{"compound": "rocksalt SnTe", "space_group": "Fm-3m, #225", "system": "+1% strain applied along the [111] axis", "method": "M06-2X", "strong optical absorption onset E_onset at 10 μm⁻¹ [eV]": 2.442, "reflectance R at λ = 589 nm [%]": 48.80, "refractive index at 589 nm": 5.635, "extinction coefficient at 589 nm": 0.001, "refractive index at 193 nm": 0.576, "extinction coefficient at 193 nm": 3.040, "experimental value": "unstrained SnTe (Fm-3m): refractive index = 6.5"}
{"compound": "C₁₁H₁₅CuCl₂N₂O₂", "space_group": "P1, #1", "system": "under an applied pressure of 1 GPa", "method": "HSE06+D3(BJ)", "remark": "doubtful", "effective mass of electrons [m_0]": 4.69}